Crystal  System  Functional  Remark  Ionisation energy [eV]
InTe  sheet, two layers, turned 180°, Te over In  optB86b-vdW  -  5.21
PtSe₂ (platinum selenide)  two-dimensional structure, two layers, turned 180°, Se over a deeper Se  PW91  doubtful  4.97
WO₂ (tungsten oxide)  two-dimensional structure, two layers, parallel, O over a hollow  rev-vdW-DF2  -  6.48
InS (indium sulfide)  two-dimensional structure, two layers, turned 180°, S over a hollow  HSE06@PBE  -  6.52
ZrSeTe  two-dimensional structure, two layers, parallel, Te over a hollow  PBE+D3(BJ)  doubtful: the smearing may have much effect on the result  5.27
PtSSe  two-dimensional structure, two layers, turned 180°, S over Pt  r²SCAN  doubtful  5.06
MoTe₂ (molybdenum telluride)  two-dimensional structure, two layers, turned 180°, Te over a hollow  rev-vdW-DF2  -  5.14
BiSbSeTe₂  two-dimensional structure, two layers, turned 180°, Te over Se  DFT-LDA  doubtful  5.22
VPO₃  two-dimensional structure  r2SCAN+rVV10  doubtful: a missing or small moment may come from starting with too little spin, or none  5.27
BiSbSTe₂  two-dimensional structure, two layers, parallel, Te over Sb  PBE+D3(BJ)  doubtful  4.87
PbSe (lead selenide)  two-dimensional structure, two layers, turned 180°, Pb over Pb  HSE  doubtful  6.41
Bi₂S₃ (bismuth sulfide)  two-dimensional structure, two layers, parallel, S over a deeper S  DFT-LDA  -  6.35